Calculated properties

compound & space group & method & V/N [A^3/atom] \\
\hline
Cr3O8 & P21/c, #14 & r2SCAN meta-GGA & 14 \\
Ca3InP3 & Pnma, #62 & r2SCAN meta-GGA & 24 \\